With binary-encounter-Bethe (BEB) theory on G0W0 levels//ωB97X-D3(BJ), we obtain for gaseous GeH2(AsH3) (name: (arsine)dihydridogermanium) (remark: not checked against measurements) a total electron-impact ionization cross section at 10 eV of 0.580 Å², a total electron-impact ionization cross section at 12 eV of 1.56 Å², a total electron-impact ionization cross section at 15 eV of 3.33 Å², a total electron-impact ionization cross section at 20 eV of 6.13 Å², a total electron-impact ionization cross section at 30 eV of 9.31 Å² and a total electron-impact ionization cross section at 50 eV of 10.9 Å².
Calculations on gaseous AuH (name: gold monohydride) with binary-encounter-Bethe (BEB) theory on G0W0 levels//ωB97X-D3(BJ) (remark: not checked against measurements) yield a total electron-impact ionization cross section at 10 eV of 0.0300 Å², a total electron-impact ionization cross section at 12 eV of 0.424 Å², a total electron-impact ionization cross section at 15 eV of 1.57 Å², a total electron-impact ionization cross section at 20 eV of 3.30 Å², a total electron-impact ionization cross section at 30 eV of 5.40 Å² and a total electron-impact ionization cross section at 50 eV of 6.94 Å².
Calculations on gaseous TiHCl (name: chlorohydridotitanium) with binary-encounter-Bethe (BEB) theory on G0W0 levels//ωB97X-D3(BJ) (remark: not checked against measurements) yield a total electron-impact ionization cross section at 10 eV of 0.152 Å², a total electron-impact ionization cross section at 12 eV of 0.689 Å², a total electron-impact ionization cross section at 15 eV of 2.23 Å², a total electron-impact ionization cross section at 20 eV of 4.31 Å², a total electron-impact ionization cross section at 30 eV of 6.68 Å² and a total electron-impact ionization cross section at 50 eV of 8.26 Å².
With binary-encounter-Bethe (BEB) theory on G0W0 levels//ωB97X-D3(BJ), we obtain for gaseous WH2Cl (name: chlorodihydridotungsten) (remark: not checked against measurements) a total electron-impact ionization cross section at 10 eV of 0.256 Å², a total electron-impact ionization cross section at 12 eV of 0.767 Å², a total electron-impact ionization cross section at 15 eV of 2.50 Å², a total electron-impact ionization cross section at 20 eV of 5.19 Å², a total electron-impact ionization cross section at 30 eV of 8.28 Å² and a total electron-impact ionization cross section at 50 eV of 10.2 Å².